reaction Hf(N(CH3)2)3(NH3)* → Hf(HN(CH3)2)(N(CH3)2)2(NH2)* on Hf/N-terminated HfN(100) by rev-vdW-DF2 → d(N–H) at the transition state for the bond being cleaved 1.31 Å, forming N-H bond distance at the TS 1.31 Å, absolute value of the transition-state imaginary frequency, frozen slab 1193 cm-1, net Bader charge of the adsorbate at the transition state -0.32 e, ΔE_ZPE‡ for the forward reaction -0.12 eV